tetragonal BaNi2GeSi in I4mm by PBE → unit-cell parameter a 4.177 angstrom, lattice parameter c 11.61 angstrom, ρ 5.825 g/cm3, mean NN distance 2.540 angstrom